DFT results

At the DFT-PBE level, ordered Cs4.5K1.5InAs3 (space group Pm) shows a mean separation ⟨d⟩ between cesium and its 11 closest neighbors of 3.997 Å and a mean separation ⟨d⟩ between potassium and its 11 closest neighbors of 3.935 Å.